* a single Co adatom on Al(111) under 1.5% of biaxial tension: transition-state theory on PBEsol (remark: not checked against measurements; the adatom is metastable, as it's lower once it enters or rearranges the surface; functionals disagree on its spin; the prefactor is assumed, and may be tenfold off) rate per path of hopping in the easiest direction (25 °C) 41000 s⁻¹, rate per path of hopping in the easiest direction (100 °C) 2.3e+06 s⁻¹, rate per path of hopping in the easiest direction (250 °C) 2.4e+08 s⁻¹, rate per path of hopping in the easiest direction (400 °C) 3.3e+09 s⁻¹